Calculations on Al2GeS (I-42d) (T = 600 K) with r2SCAN yield a cubic force at classical thermal amplitudes (% of harmonic) of 25, a percentage contribution of four-phonon processes to the scattering of heat-carrying phonons of 13 and an off-diagonal contribution to lattice thermal conductivity in percent of 3.